1. monoclinic AlPd$_{2}$Mg$_{8}$ (C2/m, no. 12): DFT (r2SCAN) ε′(633 nm) -26, imaginary dielectric function ε$_{2}$(633 nm) 14
2. tetragonal AlPtLaN (P4/nmm, no. 129): DFT (r2SCAN) EFG tensor eigenvalue V$_{zz}$ for La -10.3 ×10²¹ V/m², asymmetry parameter of the electric field gradient at La 0.00, La quadrupolar coupling magnitude 51.1 MHz, position of the highest-frequency peak in the lanthanum NQR spectrum 10.9 MHz, EFG tensor eigenvalue V$_{zz}$ for Al -3.36 ×10²¹ V/m², asymmetry parameter of the electric field gradient at Al 0.00